Computed values

[r²SCAN-D4//ωB97X-D3(BJ)] e + MnOBr → Br + MnO+ + 2e (dissociative ionization, gas phase) (remark: not checked against measurements): thermochemical threshold energy at 0 K = 11.91 eV
[r²SCAN-D4//ωB97X-D3(BJ)] gas-phase dissociative ionization e⁻ + HfCl2(OiPr) → HfCl2 + OiPr⁺ (rearranged) + 2 e⁻ (remark: not checked against measurements): thermochemical threshold energy at 0 K = 11.10 eV
[ωB97M-V//ωB97X-D3(BJ)] OsOF3 + F⁺ + 2e⁻ channel in the electron ionization of gas-phase OsOF4 (remark: not checked against measurements): thermochemical threshold energy at 0 K = 21.08 eV
[ωB97M-V//ωB97X-D3(BJ)] gas-phase dissociative ionization e⁻ + GeCl4(PMe3) → GeCl4⁺ + PMe3 + 2 e⁻ (remark: not checked against measurements): thermochemical threshold energy at 0 K = 11.69 eV